molybdenite (molybdenum disulfide) (space group P6_3/mmc), Hf-for-Mo substitution (Hf_Mo); HSE; (0/−1) charge transition level above the VBM: 0.26 eV; (0/−1) charge transition level below the CBM: 1.20 eV; (−1/−2) charge transition level above the VBM: 0.79 eV; (−1/−2) charge transition level below the CBM: 0.67 eV
orthorhombic CsAgCl2, Cs antisite on the Ag site (Cs_Ag); r2SCAN+rVV10 with HSE06 band edges; (+1/0) charge transition level above the VBM: 0.68 eV; (+1/0) charge transition level below the CBM: 3.11 eV
NaI3O8 (space group P-4), Mg on Na's site, site 1c at 0.5 0.5 0; HSE; (+1/−1) charge transition level above the VBM: 2.73 eV; (+1/−1) charge transition level below the CBM: 1.92 eV
La3CuGeS7 (space group P6_3), Zr-for-La substitution (Zr_La); DD-RSH-CAM; (+1/0) charge transition level above the VBM: 2.25 eV; (+1/0) charge transition level below the CBM: 0.80 eV; (0/−3) charge transition level above the VBM: 2.89 eV; (0/−3) charge transition level below the CBM: 0.16 eV
tribarium silicate (space group I4/mcm), O self-interstitial (O_i); r2SCAN with HSE06 band edges (remark: further charges may be stable); (0/−2) charge transition level above the VBM: 2.69 eV; (0/−2) charge transition level below the CBM: 2.33 eV
Mg2HgTe3 (space group Cc), Li on Mg's site, site 4a at 0.0 0.25 0.5; HSE; (+1/−1) charge transition level above the VBM: 0.24 eV; (+1/−1) charge transition level below the CBM: 1.84 eV
sillenite Bi12GeO20, Bi vacancy (V_Bi); HSE (remark: further charges may be stable); (+2/+1) charge transition level above the VBM: 0.67 eV; (+2/+1) charge transition level below the CBM: 2.95 eV; (+1/−3) charge transition level above the VBM: 1.31 eV; (+1/−3) charge transition level below the CBM: 2.31 eV
Cd2Si2AsP3 (space group C2), Cd vacancy (V_Cd); r2SCAN with HSE06 band edges; (−1/−2) charge transition level above the VBM: 0.36 eV; (−1/−2) charge transition level below the CBM: 1.54 eV